Simulation summary

diamond (C), Ir_C defect, charge 0, spin 1/2, about C3v symmetry, nucleus: C with 4 C at 1.52 to 1.55 Å, 4.01 Å from the atom with the most spin, mean of 3 alike by PBEsol on HSE06 geometries => carbon-13 contact hyperfine coupling 17.1 MHz, dipolar ¹³C hyperfine coupling constant T (A∥ = a_iso + 2T) 1.36 MHz, net unpaired spin inside the atomic Voronoi polyhedron 0.012 electrons